1. monoclinic Bi2In3 in No. 15: r²SCAN+rVV10 average volume per atom 30.7 A^3/atom
2. monoclinic PdFe2RbCl8 in No. 12: r²SCAN+U+rVV10 average volume per atom 27.1 A^3/atom